initially bare GaAs(110), after adsorbing 0.7 HBr per nm², 1.35 nm² cell by r²SCAN+rVV10 (remark: from a provisional projection) => ICOHP(Br-Ga), mean for added Br bonded to 1 Ga -5.96 eV, mean ICOBI per Br–Ga bond, added Br with 1 Ga neighbours 0.90